Computed values

formula; case; theory; remark; core-level Al 2p3/2 binding-energy shift (relative to the substrate's own line) [eV]; initial-state part of the Al 2p3/2 shift (relative to the substrate's own line) [eV]; final-state (screening) part of the Al 2p3/2 shift (relative to the substrate's own line) [eV]
clean (0001)-oriented α-Al2O3 surface; "surface Al atom (bonded to 3 O, and to Cl of the adsorbate; 0.3 Å above the adsorbate-free surface's top heavy atom) beside intact adsorbed SiMe3Cl, surface coverage 0.73 nm⁻²"; r2SCAN ΔSCF on r2SCAN+rVV10 geometries; "its lab check passed, but had no case like this; at best metastable, as a reacted form is lower"; -0.03; -0.31; 0.28